Formula	Symmetry	System	Method	Calculated band gap Eg [eV]
trigonal Ga2InSb2	P-3m1	-	r2SCAN+SOC	0.00
orthorhombic Ti6HfNb2In3	Cmmm	biaxially strained by +2.4% in the (001) plane	PBEsol	0.00